First-principles data

r2SCAN meta-GGA gives an H atom (of a hydroxyl; nearest O at 0.984 and 1.66 Å; its O has Zn at 1.96 Å (which has 3 O), In at 2.12 Å (6 O)) at interstitial H (charge -1; as a hydroxyl; nearest metals Zn at 2.3 Å, Zn at 2.3 Å, Zn at 2.6 Å, Zn at 2.7 Å and In at 2.8 Å) in a-In–Ga–Zn–O with cation ratio In:Ga:Zn = 1:3:6 (remark: such values missed their lab check, which had only other elements; a learned potential made the glass; metals trap two of the electrons, and in HSE06 such forms are almost never as stable as charge +1) a quadrupole coupling C_Q of ²H of 0.224 MHz and a field-gradient asymmetry η of 0.06.